Calculated properties

Formula	Symmetry	System	Functional	Remark	Result
tetragonal Au4Pd3Y	I4/mmm	-	vdW-DF2	doubtful: it includes the strain energy of another functional's geometry	formation energy -0.31 eV per atom
orthorhombic Al3W	Pmm2	Mn_W, 1 in 8	DFT-HSE06	doubtful: the cell isn't fully relaxed	density of states within about 0.4 eV of the Fermi level 0.247 states/eV per atom; spin polarisation near the Fermi level -16.18 %; net spin moment of the cell 3.181 μB; largest spin moment on one atom 3.849 μB
L12 InPt3	-	Sb_Pt, 1 in 24	OFR2	doubtful: it includes the strain energy of another functional's geometry	substitution energy 0.01 eV
monoclinic Bi3SSc6Te2	C2/m	-	vdW-DF-cx	-	density of states within about 0.4 eV of the Fermi level 0.551 states/eV per atom
epsilon-NTi2	P4_2/mnm	vanadium at the Ti position, 6.25% V	SCAN+rVV10	-	density of states within about 0.4 eV of the Fermi level 0.477 states/eV per atom
tetragonal Ca4Mg	P-42_1c	(0 0 1) face, 7.7 Å film	DFT-HSE06	doubtful: it includes the strain energy of another functional's geometry	surface energy 0.57 J/m²
Rb4OBr2	I4/mmm	(100) surface, 5.4 Å film	DFT-HSE06	-	electron affinity 1.19 eV
tetragonal Cl2CoO2Sr2	I4/mmm	-	DFT-PBEsol	doubtful: two programs disagree under PBEsol	density of states within about 0.4 eV of the Fermi level 0.424 states/eV per atom
orthorhombic ordered CsCl0.75Br0.25	Cmmm	S_Cl (site 2 of 2), 1 in 12	DFT-HSE06	-	substitution energy 3.25 eV
trigonal Al2CaMgPt2	P-3m1	Zn_Al, 1 in 12	DFT-r2SCAN	-	substitution energy 0.58 eV
ThS2	Fm-3m	(311) surface, 11.9 Å film	HSE12s	-	ionization potential 6.07 eV
SnPb5O8	P-1	-	r2SCAN+rVV10	-	mean electron effective mass 0.93 electron masses
GaAlS3	-	neutral S vacancy (next to 2 Al and 1 Ga) in a sheet, 20-atom cell	DFT-HSE06	-	height between the outermost atoms 6.645 Å; mean outward shift of the defect site's first shell of neighbours -0.001 Å; largest shift of a host atom 0.500 Å
monoclinic HRbS	P2_1/m	(0 1 0) face, 10.1 Å film	r2SCAN+D3(BJ)	-	electron affinity 1.26 eV
tetragonal AgAlCu2	P4mm	(1 1 0) face, 6.5 Å film	DFT-r2SCAN	-	mean distance to the nearest neighbour 2.528 Å; distance between the film's outermost nuclei 4.498 Å; shortest distance between two atoms 2.447 Å
WIr3Co2	C2/m	-	DFT-HSE06	-	net magnetic moment 0.66 μB per atom
tetragonal Ir5Ta4	I4/mmm	Ag_Ir (next to 6 Ir and 6 Ta), 1 in 15	DFT-PBEsol	-	density of states within about 0.4 eV of the Fermi level 0.681 states/eV per atom
Ta3W2Ru	P4/mmm	-	DFT-HSE06	doubtful: it includes the strain energy of another functional's geometry	formation energy -0.31 eV per atom
rhombohedral BiPSc2	R-3m	(11-20) face, 5.7 Å film	DFT-PBEsol	-	work function 4.17 eV
hexagonal Ga3La	P6_3/mmc	La_Ga×, 24-atom cell	vdW-DF3-opt2	-	density of states within about 0.4 eV of the Fermi level 0.414 states/eV per atom
orthorhombic CaMoO5Pb	Imm2	-	DFT-HSE06	-	onset of strong absorption (10 per μm) 3.732 eV; reflectance at 589 nm 13.18 %; refractive index at 589 nm 2.140; extinction coefficient at 589 nm 0.000; refractive index at 193 nm 2.230; extinction coefficient at 193 nm 1.216
ScHf2Pt2	P4/mbm	neutral Hf-on-Sc antisite, 30-atom cell, from the pure elements	vdW-DF2	doubtful: it includes the strain energy of another functional's geometry	formation energy 0.40 eV
hexagonal Au2GaSr	P6_3/mmc	-	PET-OMAD-S (machine-learned potential)	without LO-TO splitting	highest zone-center phonon frequency 156 cm⁻¹
Hf2PtAu	-	(001) film, about 13 Å thick (on the ordered crystal's own axes), with Sc for the outermost Hf	DFT-PBEsol	-	density of states within about 0.2 eV of the Fermi level 0.583 states/eV per atom